Calculated properties

formula; space group; functional; highest polar LO phonon frequency [cm⁻¹]
lanthanum magnesium hydride (LaMg2H7); P4_12_12; r²SCAN; 1324